DFT results

* tetragonal NbPt2Zn (P4/mmm): PBEsol E_f -0.7 eV per atom
* NbRuPd (P63/mmc): vdW-DF-cx E_f -0.2 eV per atom